monoclinic Cd5HgO6 (C2/m), (001) plane strained biaxially by +1.6%, remaining dimensions unchanged; r2SCAN; DOS within ~0.4 eV of EF 0.267 states/eV per atom; strain energy 6.328 meV per atom; half-trace of the in-plane stress tensor (compression negative) 4.806 GPa
hexagonal VCo3 (P6_3/mmc), ε_biax = +3% in the (0001) plane; r2SCAN; DOS within ~0.4 eV of EF 0.895 states/eV per atom; strain energy 33.22 meV per atom; half-trace of the in-plane stress tensor (compression negative) 15.71 GPa
trigonal HfTaSe4 (P-3m1); LDA; DOS within ~0.4 eV of EF 0.366 states/eV per atom
Si5S6 (C2/m), +0.8% uniaxial strain along [100]; r2SCAN; DOS within ~0.4 eV of EF 0.281 states/eV per atom; strain energy 0.071 meV per atom; σ (uniaxial, tension positive) 0.303 GPa
Sb2InSn (Cmmm); rMS-RPBEl; DOS within ~0.4 eV of EF 0.514 states/eV per atom
orthorhombic Mo2NbSnS8 (Amm2), -0.8% [001] uniaxial strain; rVV10; DOS within ~0.4 eV of EF 0.458 states/eV per atom; strain energy 0.358 meV per atom; σ (uniaxial, tension positive) -0.734 GPa
orthorhombic La2BiTe (Cmme), (001) plane strained biaxially by +1.5%, remaining dimensions unchanged; PBEsol; DOS within ~0.4 eV of EF 0.550 states/eV per atom; strain energy 6.104 meV per atom; half-trace of the in-plane stress tensor (compression negative) 1.841 GPa
hexagonal TaNb2ReS8 (P-6m2); HSE06+D3(BJ); DOS within ~0.4 eV of EF 0.462 states/eV per atom
monoclinic C26H12Br4GaS14 (P2_1/m), (001) plane strained biaxially by +1.6%, remaining dimensions unchanged; HSE06+D3(BJ); DOS within ~0.4 eV of EF 0.046 states/eV per atom
trigonal PdCo7Ge4 (P-3m1); HSE06; DOS within ~0.4 eV of EF 0.480 states/eV per atom
rhombohedral MnPtTe (R3m), uniaxial strain ∥ [1-100]: -1.5%, transverse dimensions constant; r2SCAN; DOS within ~0.4 eV of EF 0.171 states/eV per atom; largest on-site spin moment 4.278 μB
CeAu4ZnGa (I-4m2); OFR2; DOS within ~0.4 eV of EF 1.035 states/eV per atom; spin polarization near the Fermi level 55.43 %; largest on-site spin moment 0.730 μB